Calculated properties

At the MN12-SX level, CsBC (P-6m2) shows a calculated band gap of 0.0 eV.
At the rigid-ion Morse (force field) level, ilmenite-type nickel titanium oxide (+4.5% uniaxial deformation along [1-100]) (remark: not the ground state) shows a lowest optical phonon at the zone centre (negative if imaginary) of 136.6 cm⁻¹.
At the r2SCAN+rVV10 level, Pb₂ZnO₂I₂ (C2/m) shows a mean electron effective mass of 0.42 electron masses.
At the DFT-PBEsol level, ordered Mg₀.₅Zn₀.₅Se (P3m1) shows a hole mass (harmonic mean over directions) of 0.343 m_e, a shear modulus (Hill average) of 18.98 GPa, a Young's modulus (Hill average) of 51.09 GPa, an elastic constant C11 of 82.30 GPa and an elastic constant C12 of 43.75 GPa.
At the HISS level, Al₃Ga₂Sb₂As₃ (Cm) shows a volume of 25 Å³ per atom.
According to DFT-PBEsol, ScAgSeTe (R-3m) has a hole mass (harmonic mean over directions) of 0.681 m_e.
At the DFT-PBEsol level, SrCdO₂ (Pnma) (with the lattice vectors of SrZnO₂) (remark: doubtful) shows a mean electronic relative permittivity of 5.069 and a long-wavelength refractive index (mean over directions) of 2.252.
According to r2SCAN+D3(BJ)-ATM, Li₆AsO₅I (F-43m) has a calculated smallest direct gap of 4.465 eV.
At the DFT (LDA) level, RhPTe (P2₁3) shows a mean electron effective mass of 2.50 electron masses.
According to DFT (r2SCAN), TaTi₂C₂N (P3m1) has a resistivity times mean free path, ρλ (along c) of 15.17 10⁻¹⁶ Ω m².
When GaN (P63mc) is measured, the formation enthalpy is -37.7 kcal/mol (N2 equilibrium pressure). According to DFT (r2SCAN), rock-salt GaN (Fm-3m) has a formation energy of -0.2 eV per atom.
At the LAK level, Ni₂InSn (P6₃/mmc) shows a volume of 17 Å³ per atom.
At the DFT (r2SCAN) level, Pb₄CGe₃ (Amm2) shows a volume of 31 Å³ per atom.
At the DFT-PBEsol level, ZrTe (zirconium monotelluride) (P4/nmm) shows a density of 7.621 g/cm³, a mean distance to the nearest neighbour of 2.910 Å, a lattice constant a of 3.758 Å, a lattice constant c of 6.753 Å and a mean distance from the Te site to its 6 nearest neighbours of 3.057 Å.
According to OFR2, YZrAl (P4/nmm) has a density of states within about 0.2 eV of the Fermi level of 1.014 states/eV per atom.
At the B3PW91 level, Cs₂CaCl₂I₂ (I4/mmm) (-1.5% uniaxial deformation along [100]) shows a calculated band gap of 5.8 eV.